At the DFT-r2SCAN level, Pt impurity in Ti2N (P4_2/mnm, tetragonal) (chemical-potential range limited by precipitation of the pure elements or by vacancies forming spontaneously, without other compounds as competing phases) (remark: this method missed its lab check) shows a Ti-rich equilibrium activation enthalpy of diffusion via V_Ti, with its most stable site as the zero of energy of 6.06 eV and a N-rich equilibrium activation enthalpy of diffusion via V_Ti, with its most stable site as the zero of energy of 3.27 eV.
At the PBEsol on r2SCAN geometries level, dissolved Ta in Ti5Si3 (P63/mcm) (rich limits set by the pure elements or spontaneous vacancies, ignoring other compounds) (remark: the same calculation in r2SCAN missed its lab check) shows a Ti-rich equilibrium activation enthalpy of diffusion via V_Ti, with its most stable site as the zero of energy of 6.08 eV and a Si-rich equilibrium activation enthalpy of diffusion via V_Ti, with its most stable site as the zero of energy of 4.74 eV.
At the DFT-r2SCAN level, Li impurity in TiN (Fm-3m, cubic) (chemical-potential range limited by precipitation of the pure elements or by vacancies forming spontaneously, without other compounds as competing phases) (remark: this method missed its lab check) shows a Ti-rich equilibrium activation enthalpy of diffusion via V_Ti, with its most stable site as the zero of energy of 5.59 eV and a N-rich equilibrium activation enthalpy of diffusion via V_Ti, with its most stable site as the zero of energy of 3.38 eV.